| compound | space group | functional | magnetic moment per atom [μB/atom] |
|---|---|---|---|
| Mg6Ge9N16 | P1, No. 1 | r²SCANh | 0.00 |